Computed values

## 4H-SiC, Si-site Tc, most stable geometry for each charge state
r²SCAN results
remark: not checked against measurements
relaxation volume in charge state -1 with the Fermi level at the valence band maximum: 6.8 Å^3
Ω_rel for q = -1 with E_F at the conduction-band minimum: 6.4 Å^3
change in formation energy per unit tensile biaxial strain in the (001) plane for charge state -1 with the Fermi level at the valence band maximum: -147 meV/%
formation energy change per unit tensile strain under [100] uniaxial stress, q = -1, E_F at the valence band maximum: -59 meV/%

## baddeleyite-type HfO2, pair made of Hf-site Al and an O vacancy, most stable geometry for each charge state
DD-r2SCAN results
remark: not checked against measurements
relaxation volume in charge state +1 with the Fermi level at the valence band maximum: -4.2 Å^3
Ω_rel for q = +1 with E_F at the conduction-band minimum: -3.0 Å^3
change in formation energy per unit tensile biaxial strain in the (001) plane for charge state +1 with the Fermi level at the valence band maximum: 159 meV/%
formation energy change per unit tensile strain under [100] uniaxial stress, q = +1, E_F at the valence band maximum: 43 meV/%

## diamond cubic Si, pair made of a Zn substitutional and interstitial O, most stable geometry for each charge state
DD-r2SCAN results
Ω_rel at q = 0: 6.3 Å^3
min. slope of formation energy vs. (001) biaxial tensile strain across orientational variants of the defect, charge 0: -119 meV/%
upper bound over defect orientations of the formation energy change per unit tensile biaxial strain in the (001) plane, defect charge 0: 92 meV/%
strain derivative of the defect formation energy for uniaxial stress along [110] (tensile strain positive), charge state 0, minimum over defect orientations: -73 meV/%
highest slope of formation energy vs. tensile strain among defect orientations, uniaxial stress along [110], charge 0: 159 meV/%

## theta-Al2O3, pair made of O-site N and an O vacancy, minimum-energy geometry along the jump path
HSE06 results
remark: a rival form or path lies close; not checked against measurements
relaxation volume in charge state +1 with the Fermi level at the valence band maximum: 3.4 Å^3
Ω_rel for q = +1 with E_F at the conduction-band minimum: 10.6 Å^3